Crystal; Space group; observed; Method; ΔEf [eV per atom]
Pt10As3Te17; P1, #1; -; r²SCAN; -0.40
gallium arsenate; P-1, #2; GaAsO4 (P3121): formation enthalpy = -240.6 kcal/mol, or -1.739 eV/atom (298 K); r²SCAN; -1.62
Cs2Nb40Sb11Te4I2; Imm2, #44; -; r2SCAN+rVV10; -0.44
Mg3Rh2Cu2CdSb4; Pm, #6; -; r2SCAN+rVV10; -0.27
Pt5Sb3; Pbam; -; r²SCAN; -0.23
Ba3Y2Ag2O5Te2; Cmc2_1, #36; -; r²SCAN; -2.54
vanadium pentoxide; P2_1/m, #11; V2O5 (Pmmn): formation enthalpy = -1600 kJ/mol (298 K); r2SCAN+rVV10; -2.46
Hf2ZrNbWC5; P6_3mc, #186; -; r²SCAN; -0.79
ThAgZn; P6_3/mmc, #194; -; r²SCAN; -0.21
Cu7Ag; Pmmm, #47; -; r²SCAN; 0.05
GeTa2MoO7(AsO4)2; P2/c, #13; -; r2SCAN+D4; -2.11
Ca3TeSe2; Immm; -; r2SCAN+rVV10; -2.17